First-principles data

Ta$_6$SnSb (Pm-3); PBEsol (remark: doubtful: the cell and its end members may not have kept one structure); excess enthalpy over a mechanical mixture of Pm-3n Ta$_3$Sb and Pm-3n Ta$_3$Sn -4.452 meV per atom